Computed values

At the r2SCAN+rVV10 level, Cd4Sb3As [P21] shows a formation energy per atom of -0.09 eV/atom. According to r²SCAN, VMo3N4 [P6_3mc, hexagonal] has a shear modulus G of 187 GPa and an elastic modulus (E) of 467 GPa. According to r2SCAN+rVV10, the (010) PbHfS3 surface [Pnma, orthorhombic] has an E_surf of 0.64 J/m2. At the r2SCAN+rVV10, from the Fermi surface level, Sn3AsTe2 [P-3m1, trigonal] shows a mean plasma energy ħω_p of 4.70 eV. According to G0W0@r2SCAN, with spin-orbit coupling where it matters, at 300 K, ZnInGaGeAs4 [I-4] has a m*_DOS (electrons, G0W0) of 0.05 m_0. At the r²SCAN level, the (211) Mg3Pt3Ge4 surface [Im-3m, cubic] shows a vacuum work function of 3.99 eV. According to full matrix elements in PBEsol, on HSE06's bands, CuMg2AlSe4 [I-42m, tetragonal] has a μe from full e–ph matrix elements of 530 cm2/V·s. According to HSE06, ordered Sn0.5Ge0.5Te [P6_3mc, hexagonal] has a calculated band gap Eg of 0.55 eV. At the r²SCAN level, NiSi5P4 [P21] shows a net magnetic moment μ of 0.00 μ_B/atom. According to r2SCAN+rVV10, AlSnGeSb [R3m, rhombohedral] has a formation energy per atom of -0.09 eV/atom. At the r2SCAN's bands fitted to HSE06's (with spin-orbit coupling) level, Cu3Au3Ta2Te8 [R3m, rhombohedral] (temperature: 600, bands: hse06, carriers: electrons, doping: 19) shows an energy gap Eg of the band structure used, at the HSE06+SOC level of 1.61 eV. According to r2SCAN+U with independent particles and HSE06's gap, at long wavelengths, Tl3MoF6 [P2_1/c, monoclinic] (gap: HSE06, wavelength: 215, thickness: 500) has a static refractive index in the independent-particle approximation of 1.87 and a long-wavelength birefringence in the independent-particle approximation of 0.048. At the HSE06 level, CaHf2O5 [P2_12_12_1, orthorhombic] (nonmagnetic calculation) shows a volume per atom of 11.3 Å3/atom. According to PBEsol, the (110) Y2NiRh surface [Fm-3m, cubic] (nonmagnetic calculation) has a vacuum work function of 3.36 eV. At the HSE06 level, wurtzite InN [P63mc] shows a formation energy per atom of 0.07 eV/atom. When it is measured, the formation enthalpy is -4.8 kcal/mol (298 K). At the HSE06 level, NdAsSe [Pnma, orthorhombic] (remark: 4f levels left out) shows a calculated band gap Eg of 0.53 eV. According to HSE06, Li6Zn2In4Ga8Se12S5 [P-3m1, trigonal] has a calculated band gap Eg of 1.27 eV. According to revTPSS, Sc6Se3S4 [R3] has a crystal density of 4.11 g/cc and a N(EF) of 0.41 per eV per atom. According to derived from AMSET without the carriers' screening of phonons (r2SCAN's bands fitted to HSE06's, with spin-orbit coupling), and from the phonons' Boltzmann equation (r2SCAN), AgIn(SeO4)2 [C2/m, monoclinic] has a dimensionless figure of merit at 900 K, optimized over hole concentration, with the phonon thermal conductivity scaled from 300 K of 0.030. According to r2SCANh, TlCuO [Pnma, orthorhombic] has a formation energy per atom of -0.56 eV/atom. According to r2SCAN+U, ZnCrTeO6 [P42nm] (temperature: 300) has a four-phonon contribution to the total scattering rate of heat-carrying phonons at 300 K (BTE, r2SCAN+U) of 3.7 %, a phonon mean free path at 50% cumulative lattice thermal conductivity at 300 K (BTE, r2SCAN+U) of 30.7 nm and an enhancement of lattice thermal conductivity by isotopic purification at 300 K (r2SCAN+U) of 1.7 %. According to r2SCAN+rVV10, HgW2Te4 [R-3m, rhombohedral] has a shear modulus G of 24 GPa and an elastic modulus (E) of 59 GPa. According to r²SCAN, the (11-20) ErHgSn surface [P6_3mc, hexagonal] has a vacuum work function of 4.09 eV. At the HSE06 level, Ba3PbTe4 [Cmcm, orthorhombic] shows a calculated direct band gap of 2.38 eV. According to HSE06, LaSbSiO6 [P6_322, hexagonal] has a calculated band gap Eg of 5.73 eV. At the r²SCAN level, Cu2AuVSe4 [P-42m] shows a volume per atom of 23.4 Å3/atom. According to r²SCAN, ScNbB4 [P6/mmm, hexagonal] has a formation energy per atom of -0.94 eV/atom. At the r²SCAN level, Sr2La2MgO4(O2)2 [C2/c, monoclinic] shows a volume per atom of 14.2 Å3/atom. According to optB86b-vdW, W2SiSe2S4 [P-3m1, trigonal] has a volume per atom of 18.9 Å3/atom. At the r2SCAN+rVV10 level, (NH4)3CsGe4Br12 [R3, rhombohedral] shows an energy relative to competing phases of -2 meV/atom. At the r²SCAN level, Cu3In8GaSe14 [P1, triclinic] shows a net magnetic moment μ of 0.00 μ_B/atom. According to HSE06, Te4Se [P3_121, trigonal] has a calculated direct band gap of 0.83 eV.